Computed values

When SrBaPbF6 in P3m1 is calculated with PBEsol, the bulk elastic modulus is 69 GPa.

When orthorhombic ZnHgCdTe₃ in Imm2 is calculated with Stillinger-Weber (force field), the bulk elastic modulus is 46 GPa.

We ran SevenNet-0+D3(BJ) (machine-learned potential) on monoclinic ordered Hf₀.₅Ti₀.₅NBr₀.₇₅Cl₀.₂₅ in Pm and found that its bulk elastic modulus is 43 GPa.

We ran EAM (force field) on tetragonal AuCoZr₄ in I422 and found that its bulk elastic modulus is 118 GPa.

When cubic Ca₃CO in Pm-3m is calculated with LDA, the bulk elastic modulus is 79 GPa.

We ran PBE on MgZn5O6 in P31m and found that its bulk elastic modulus is 127 GPa.

We ran MACE-MPA-0 (machine-learned potential) on monoclinic AgNaGeS₃ in P2₁ and found that its bulk elastic modulus is 35 GPa.

We ran MACE-MPA-0+D3(BJ) (machine-learned potential) on ScGaO3 in C2/m and found that its bulk elastic modulus is 154 GPa.

We ran r2SCAN on bcc Na and found that its bulk elastic modulus is 8 GPa. As measured, Na (Im-3m) has a bulk modulus of 6.4 GPa (298 K).

When trigonal VZr₂N₃ in P-3m1 is calculated with PBEsol (remark: doubtful), the bulk elastic modulus is 278 GPa.

We ran PBE+D3(BJ) on orthorhombic WCu₂P₂Cl₂ in Fmm2 and found that its bulk elastic modulus is 26 GPa.

We ran PBEsol on InGaAlP3 in Cm and found that its bulk elastic modulus is 79 GPa.

We ran PET-OMat-S (machine-learned potential) on monoclinic Y₂CaTe₃Se in Pm and found that its bulk elastic modulus is 35 GPa.

We ran PBEsol on Bi3Sb in Fm-3m and found that its bulk elastic modulus is 62 GPa.

When monoclinic Al₂CuAg₂ in C2/m is calculated with PET-OMat-S (machine-learned potential), the bulk elastic modulus is 95 GPa.

We ran MACE-MPA-0 (machine-learned potential) on orthorhombic RuMnP₂ in Pmn2₁ and found that its bulk elastic modulus is 189 GPa.

When In2Al3P2As3 in Cm is calculated with MACE-MPA-0 (machine-learned potential), the bulk elastic modulus is 75 GPa.

When Ba2SnO4 in Pbam is calculated with PBE, the bulk elastic modulus is 89 GPa.

We ran PET-OMat-S (machine-learned potential) on orthorhombic Fe₂Mn in Cmmm and found that its bulk elastic modulus is 175 GPa.

We ran LDA on rhombohedral ordered LiCl₀.₆Br₀.₄ in R-3m and found that its bulk elastic modulus is 38 GPa.

When rhombohedral Mg₆AsP₂Br₃ in R32 is calculated with PET-OMAD-S (machine-learned potential), the bulk elastic modulus is 44 GPa.

We ran LDA on trigonal ordered In₀.₅Ga₀.₅Se in P-3m1 and found that its bulk elastic modulus is 30 GPa.

We ran PBE on Mg4Ti2SiGeO12 in R3 and found that its bulk elastic modulus is 168 GPa.

When Nb6BiSb in Pm-3 is calculated with PBEsol, the bulk elastic modulus is 180 GPa.

When Cs3KTl4O4 in P1 is calculated with PBEsol, the bulk elastic modulus is 20 GPa.

When MnCoAs in Pmm2 is calculated with PET-OMat-S (machine-learned potential), the bulk elastic modulus is 124 GPa.

When rock salt CdO is calculated with PBEsol, the bulk elastic modulus is 144 GPa. Experiment gives CdO (Fm-3m) a bulk modulus of 148 GPa (monteponite, isothermal).

We ran PET-OMat-S (machine-learned potential) on monoclinic ordered Hf₀.₂Zr₀.₄Ti₀.₄N in C2/m and found that its bulk elastic modulus is 238 GPa.

When ilmenite-type SnZnO₃ in R-3 is calculated with PBE, the bulk elastic modulus is 142 GPa.

When trigonal Al₂Co in P-3m1 is calculated with SevenNet-l3i5 (machine-learned potential), the bulk elastic modulus is 145 GPa.

We ran SevenNet-l3i5 (machine-learned potential) on monoclinic ordered Ba₀.₇₅Sr₀.₂₅ZrO₃ in Pm and found that its bulk elastic modulus is 142 GPa.

We ran PBEsol on Ti2CuAl in P4/mmm and found that its bulk elastic modulus is 129 GPa.